Computed values

rhombohedral PON (R32), (10-11) face by r²SCAN (remark: may be polar) -> γ_surf 1.61 J/m²
TmNb3O6 (P6322) by r²SCAN (remark: 4f moments left out) -> magnetic moment per atom 0.00 μB per atom
C40 CrSi2 (P6_222) by DD-r²SCANH -> calculated energy band gap 0.81 eV; vs experimental value: band gap 0.35 eV (C40, single crystal)
rhombohedral VMgO2 (R-3m), temperature: 300 by Boltzmann equation in PET-OMat, on a structure that the potential relaxed and DFT didn't -> isotropic average of the lattice thermal conductivity κl at 300 K from MLP-based BTE calculations 24.17 W m-1 K-1, phonon thermal conductivity in the direction of highest conductivity at 300 K from Boltzmann transport calculations with an ML potential 26.13 W m-1 K-1, lattice thermal conductivity along the least conductive direction at 300 K (BTE, machine-learned potential) 20.25 W m-1 K-1, ratio of κL along the most conductive direction to that along the least conductive at 300 K (Boltzmann transport, ML interatomic potential) 1.29, orientation-averaged phonon thermal conductivity at 300 K excluding phonon-isotope scattering (BTE with MLIP force constants) 25.36 W m-1 K-1, MLIP-BTE average phonon linewidth normalized by frequency at 300 K 0.83 %
Ge3SiO8 (Immm), (001) surface by r²SCAN -> ionization energy 8.19 eV
orthorhombic Rh4TiSc3AsTe3 (I222) by Meep, on r²SCAN with the gap of HSE06 -> polarization extinction ratio (PER) of the wire grid at 365 nm 43.3 dB, pass-axis transmittance of the wire grid at 365 nm 62 %
orthorhombic PtLaGe2 (Immm), (010) face by r²SCAN -> vacuum work function 2.34 eV
ZrTcGe (P-62m) by PBEsol -> average volume per atom 16.3 A^3/atom